DFT results

DFT (PBEsol) run on NbS in P-6m2 (remark: not checked against measurements) finished: electron-phonon mass enhancement parameter λ = 0.556, λ_tr (∥ a) = 0.614, transport EPC constant λ_tr (c axis) = 0.589, ω_ln (log-averaged phonon frequency) = 24.2 meV
DFT (PBEsol) run on NbRh in Pmma (remark: not checked against measurements; the lattice has imaginary phonons at 295 K in one or more functionals) finished: electron-phonon mass enhancement parameter λ = 0.927, λ_tr (∥ a) = 0.880, λ_tr along the b axis = 1.17, transport EPC constant λ_tr (c axis) = 0.789, ω_ln (log-averaged phonon frequency) = 12.3 meV
DFT (r2SCAN) run on AlScAg2 in No. 225 (remark: not checked against measurements) finished: electron-phonon mass enhancement parameter λ = 0.331, electron–phonon transport coupling parameter = 0.359, ω_ln (log-averaged phonon frequency) = 11.6 meV
DFT (r2SCAN) run on L12 AuCu3 in No. 221 (remark: not checked against measurements) finished: electron-phonon mass enhancement parameter λ = 0.154, electron–phonon transport coupling parameter = 0.160, ω_ln (log-averaged phonon frequency) = 13.7 meV; vs expt.: electron–phonon coupling constant 0.13 (ordered, 4.2 K, ordered (annealed) alloy, point-contact lambda derived from spectra, point-contact spectroscopy)
RPBE run on InCu4Ca in No. 216 (remark: not checked against measurements) finished: electron-phonon mass enhancement parameter λ = 0.383, electron–phonon transport coupling parameter = 0.376, ω_ln (log-averaged phonon frequency) = 12.8 meV
DFT (r2SCAN) run on B2 RuAl in Pm-3m (remark: not checked against measurements) finished: electron-phonon mass enhancement parameter λ = 0.382, electron–phonon transport coupling parameter = 0.406, ω_ln (log-averaged phonon frequency) = 19.4 meV
RPBE run on IrLi in No. 187 (remark: not checked against measurements) finished: electron-phonon mass enhancement parameter λ = 0.343, λ_tr (∥ a) = 0.535, transport EPC constant λ_tr (c axis) = 0.427, ω_ln (log-averaged phonon frequency) = 13.6 meV
RPBE run on B2 MgAu in Pm-3m (remark: not checked against measurements) finished: electron-phonon mass enhancement parameter λ = 0.386, electron–phonon transport coupling parameter = 0.401, ω_ln (log-averaged phonon frequency) = 7.96 meV
r²SCAN + spin-orbit coupling run on Ru2B3 in No. 194 (remark: not checked against measurements) finished: electron-phonon mass enhancement parameter λ = 0.132, λ_tr (∥ a) = 0.124, transport EPC constant λ_tr (c axis) = 0.174, ω_ln (log-averaged phonon frequency) = 36.4 meV
DFT (r2SCAN) run on B1 hafnium nitride (remark: not checked against measurements) finished: electron-phonon mass enhancement parameter λ = 0.958, electron–phonon transport coupling parameter = 1.33, ω_ln (log-averaged phonon frequency) = 22.1 meV
DFT (r2SCAN) run on Al3Ir in P63/mmc (remark: not checked against measurements; the lattice has imaginary phonons at 295 K in one or more functionals) finished: electron-phonon mass enhancement parameter λ = 0.634, λ_tr (∥ a) = 0.314, transport EPC constant λ_tr (c axis) = 0.515, ω_ln (log-averaged phonon frequency) = 12.2 meV
DFT (r2SCAN) run on half-Heusler PdMgSb in No. 216 (remark: not checked against measurements) finished: electron-phonon mass enhancement parameter λ = 0.357, electron–phonon transport coupling parameter = 0.355, ω_ln (log-averaged phonon frequency) = 13.3 meV